Computed values

formula & space group & case & functional & remark & activation energy of diffusion at a fixed vacancy concentration [eV] \\
\hline
Nb2N & P-31m & Ga migration by the vacancy mechanism, on Nb's site, paired with a vacancy of Nb & optB86b-vdW on r²SCAN geometries & the same calculation in r2SCAN missed its lab check & 2.71 \\
VN & P-6m2 & Na migration by the vacancy mechanism, on V's site, paired with a vacancy of V & r2SCAN & this method missed its lab check; a structure wasn't relaxed in its final electronic state & 2.00 \\